Simulation summary

Q: What does r2SCAN+U+rVV10 and HSE06 give for Fe3(SO4)2(OH)5·2H2O in P1?
A: The maximum longitudinal piezoelectric stress coefficient is 0.52 C/m2, the maximum d_33 over all directions is 10.1 pC/N, the maximum shear piezoelectric coefficient d is 13.4 pC/N, the hydrostatic piezoelectric strain coefficient (magnitude) is 7.9 pC/N, the largest longitudinal open-circuit electric field per unit uniaxial stress is 135 mV m/N and the maximum k_t² is 6.4 %.

Q: What does DFT (r2SCAN) give for Mg3 S2 Se1 in Cc?
A: The maximum longitudinal piezoelectric stress coefficient is 0.32 C/m2, the maximum d_33 over all directions is 5.4 pC/N, the maximum shear piezoelectric coefficient d is 9.3 pC/N, the hydrostatic piezoelectric strain coefficient (magnitude) is 0.0 pC/N, the largest longitudinal open-circuit electric field per unit uniaxial stress is 90.0 mV m/N and the maximum k_t² is 1.8 %.

Q: What does DFT (r2SCAN) give for wurtzite zinc sulfide?
A: The maximum longitudinal piezoelectric stress coefficient is 0.17 C/m2, the maximum d_33 over all directions is 1.9 pC/N, the maximum shear piezoelectric coefficient d is 3.7 pC/N, the hydrostatic piezoelectric strain coefficient (magnitude) is 0.6 pC/N, the largest longitudinal open-circuit electric field per unit uniaxial stress is 23.9 mV m/N and the maximum k_t² is 0.3 %.

Q: What does r2SCAN+rVV10 and r2SCAN give for magnesium cadmium telluride (MgCd2Te3) in Cc?
A: The maximum longitudinal piezoelectric stress coefficient is 0.13 C/m2, the maximum d_33 over all directions is 3.5 pC/N, the maximum shear piezoelectric coefficient d is 6.2 pC/N, the hydrostatic piezoelectric strain coefficient (magnitude) is 0.0 pC/N, the largest longitudinal open-circuit electric field per unit uniaxial stress is 43.2 mV m/N and the maximum k_t² is 0.3 %.

Q: What does DFT (r2SCAN) give for RbSr(CO3)F in P-6m2?
A: The maximum longitudinal piezoelectric stress coefficient is 0.06 C/m2, the maximum d_33 over all directions is 1.0 pC/N, the maximum shear piezoelectric coefficient d is 2.1 pC/N, the hydrostatic piezoelectric strain coefficient (magnitude) is 0.0 pC/N, the largest longitudinal open-circuit electric field per unit uniaxial stress is 15.3 mV m/N and the maximum k_t² is 0.1 %.

Task: estimate the r2SCAN+rVV10 and r2SCAN result for As4 S15 Sr9 in R3m.
Answer: maximum longitudinal piezoelectric stress coefficient 0.43 C/m2, maximum d_33 over all directions 8.4 pC/N, maximum shear piezoelectric coefficient d 10.0 pC/N, hydrostatic piezoelectric strain coefficient (magnitude) 2.9 pC/N, largest longitudinal open-circuit electric field per unit uniaxial stress 90.9 mV m/N and maximum k_t² 3.0 %

Task: estimate the r2SCAN+rVV10 and r2SCAN result for CuIn5Te8 in P-42m.
Answer: maximum longitudinal piezoelectric stress coefficient 0.18 C/m2, maximum d_33 over all directions 4.0 pC/N, maximum shear piezoelectric coefficient d 7.2 pC/N, hydrostatic piezoelectric strain coefficient (magnitude) 0.0 pC/N, largest longitudinal open-circuit electric field per unit uniaxial stress 34.7 mV m/N and maximum k_t² 0.5 %

Task: estimate the r2SCAN+U and HSE06 result for magnesium nickel fluoride (MgNiF4) in I4_1md.
Answer: maximum longitudinal piezoelectric stress coefficient 0.00 C/m2, maximum d_33 over all directions 0.0 pC/N, maximum shear piezoelectric coefficient d 0.2 pC/N, hydrostatic piezoelectric strain coefficient (magnitude) 0.1 pC/N, largest longitudinal open-circuit electric field per unit uniaxial stress 1.0 mV m/N and maximum k_t² 0.0 %

Q: What does r2SCAN+U and HSE06 give for Cr3W(PO4)6 in P1?
A: The maximum longitudinal piezoelectric stress coefficient is 0.84 C/m2, the maximum d_33 over all directions is 8.2 pC/N, the maximum shear piezoelectric coefficient d is 14.2 pC/N, the hydrostatic piezoelectric strain coefficient (magnitude) is 3.2 pC/N, the largest longitudinal open-circuit electric field per unit uniaxial stress is 44.6 mV m/N and the maximum k_t² is 3.0 %.

Task: estimate the DFT (r2SCAN) result for Bi2SiO5 in Cmc21.
Answer: maximum longitudinal piezoelectric stress coefficient 4.00 C/m2, maximum d_33 over all directions 26.6 pC/N, maximum shear piezoelectric coefficient d 43.9 pC/N, hydrostatic piezoelectric strain coefficient (magnitude) 40.4 pC/N, largest longitudinal open-circuit electric field per unit uniaxial stress 53.2 mV m/N and maximum k_t² 22.0 %

Q: What does r2SCAN+rVV10 and r2SCAN give for α-zinc chloride?
A: The maximum longitudinal piezoelectric stress coefficient is 0.18 C/m2, the maximum d_33 over all directions is 7.2 pC/N, the maximum shear piezoelectric coefficient d is 21.1 pC/N, the hydrostatic piezoelectric strain coefficient (magnitude) is 0.0 pC/N, the largest longitudinal open-circuit electric field per unit uniaxial stress is 149 mV m/N and the maximum k_t² is 1.9 %.

Task: estimate the DFT (r2SCAN) result for Cu2SiSe3 in Cc.
Answer: maximum longitudinal piezoelectric stress coefficient 0.22 C/m2, maximum d_33 over all directions 2.4 pC/N, maximum shear piezoelectric coefficient d 2.7 pC/N, hydrostatic piezoelectric strain coefficient (magnitude) 0.8 pC/N, largest longitudinal open-circuit electric field per unit uniaxial stress 19.7 mV m/N and maximum k_t² 0.3 %

Task: estimate the DFT (r2SCAN) result for Ag2 La2 O2 S1 Te1 in P4mm.
Answer: maximum longitudinal piezoelectric stress coefficient 0.27 C/m2, maximum d_33 over all directions 3.8 pC/N, maximum shear piezoelectric coefficient d 8.9 pC/N, hydrostatic piezoelectric strain coefficient (magnitude) 1.5 pC/N, largest longitudinal open-circuit electric field per unit uniaxial stress 19.9 mV m/N and maximum k_t² 0.3 %

Task: estimate the DFT (r2SCAN) result for ordered GaSb0.125As0.875 in F-43m.
Answer: maximum longitudinal piezoelectric stress coefficient 0.31 C/m2, maximum d_33 over all directions 2.7 pC/N, maximum shear piezoelectric coefficient d 4.7 pC/N, hydrostatic piezoelectric strain coefficient (magnitude) 0.0 pC/N, largest longitudinal open-circuit electric field per unit uniaxial stress 20.9 mV m/N and maximum k_t² 0.5 %

Q: What does DFT (r2SCAN) give for Ag1 As2 Ga3 Se2 in P-4m2?
A: The maximum longitudinal piezoelectric stress coefficient is 0.00 C/m2, the maximum d_33 over all directions is 0.1 pC/N, the maximum shear piezoelectric coefficient d is 0.8 pC/N, the hydrostatic piezoelectric strain coefficient (magnitude) is 0.0 pC/N, the largest longitudinal open-circuit electric field per unit uniaxial stress is 0.6 mV m/N and the maximum k_t² is 0.0 %.

Task: estimate the DFT (r2SCAN) result for SrGeO3 (strontium germanate) in P2_12_12_1.
Answer: maximum longitudinal piezoelectric stress coefficient 0.11 C/m2, maximum d_33 over all directions 1.6 pC/N, maximum shear piezoelectric coefficient d 3.8 pC/N, hydrostatic piezoelectric strain coefficient (magnitude) 0.0 pC/N, largest longitudinal open-circuit electric field per unit uniaxial stress 17.8 mV m/N and maximum k_t² 0.1 %

Task: estimate the DFT (r2SCAN) result for Cd1 Ga4 P4 S1 in R3m.
Answer: maximum longitudinal piezoelectric stress coefficient 0.04 C/m2, maximum d_33 over all directions 0.6 pC/N, maximum shear piezoelectric coefficient d 1.2 pC/N, hydrostatic piezoelectric strain coefficient (magnitude) 0.0 pC/N, largest longitudinal open-circuit electric field per unit uniaxial stress 6.0 mV m/N and maximum k_t² 0.0 %

Q: What does r2SCAN+rVV10 and r2SCAN give for SeO2 (selenium dioxide) in P2_12_12_1?
A: The maximum longitudinal piezoelectric stress coefficient is 0.46 C/m2, the maximum d_33 over all directions is 16.3 pC/N, the maximum shear piezoelectric coefficient d is 51.6 pC/N, the hydrostatic piezoelectric strain coefficient (magnitude) is 0.0 pC/N, the largest longitudinal open-circuit electric field per unit uniaxial stress is 158 mV m/N and the maximum k_t² is 4.2 %.

Q: What does r2SCAN+U and HSE06 give for zinc iron indium oxide (Zn3FeInO6) in R3m?
A: The maximum longitudinal piezoelectric stress coefficient is 0.40 C/m2, the maximum d_33 over all directions is 2.4 pC/N, the maximum shear piezoelectric coefficient d is 3.6 pC/N, the hydrostatic piezoelectric strain coefficient (magnitude) is 0.6 pC/N, the largest longitudinal open-circuit electric field per unit uniaxial stress is 21.8 mV m/N and the maximum k_t² is 0.6 %.

Task: estimate the DFT (r2SCAN) result for La2Si2O7 (lanthanum disilicate) in P1.
Answer: maximum longitudinal piezoelectric stress coefficient 0.69 C/m2, maximum d_33 over all directions 4.3 pC/N, maximum shear piezoelectric coefficient d 6.4 pC/N, hydrostatic piezoelectric strain coefficient (magnitude) 2.6 pC/N, largest longitudinal open-circuit electric field per unit uniaxial stress 37.7 mV m/N and maximum k_t² 2.1 %

Task: estimate the r2SCAN+rVV10 and r2SCAN result for AgMg2InSe4 in Cm.
Answer: maximum longitudinal piezoelectric stress coefficient 0.60 C/m2, maximum d_33 over all directions 12.8 pC/N, maximum shear piezoelectric coefficient d 18.1 pC/N, hydrostatic piezoelectric strain coefficient (magnitude) 3.4 pC/N, largest longitudinal open-circuit electric field per unit uniaxial stress 135 mV m/N and maximum k_t² 5.2 %

Q: What does DFT (r2SCAN) give for Cd1 Cu2 S3 Si1 Te1 in Cm?
A: The maximum longitudinal piezoelectric stress coefficient is 0.36 C/m2, the maximum d_33 over all directions is 5.3 pC/N, the maximum shear piezoelectric coefficient d is 7.9 pC/N, the hydrostatic piezoelectric strain coefficient (magnitude) is 1.3 pC/N, the largest longitudinal open-circuit electric field per unit uniaxial stress is 57.5 mV m/N and the maximum k_t² is 1.1 %.

Task: estimate the r2SCAN+rVV10 and PBEsol+U result for Ba3V2Se3S4 in P63.
Answer: maximum longitudinal piezoelectric stress coefficient 0.33 C/m2, maximum d_33 over all directions 11.7 pC/N, maximum shear piezoelectric coefficient d 16.2 pC/N, hydrostatic piezoelectric strain coefficient (magnitude) 3.9 pC/N, largest longitudinal open-circuit electric field per unit uniaxial stress 69.2 mV m/N and maximum k_t² 1.1 %

Task: estimate the r2SCAN+U and HSE06 result for barium tantalum vanadium oxide (BaTaV2O8) in P1.
Answer: maximum longitudinal piezoelectric stress coefficient 2.59 C/m2, hydrostatic piezoelectric strain coefficient (magnitude) 4.2 pC/N, largest longitudinal open-circuit electric field per unit uniaxial stress 153 mV m/N, maximum k_t² 14.6 % and maximum e_31,f of a clamped film 4.27 C/m2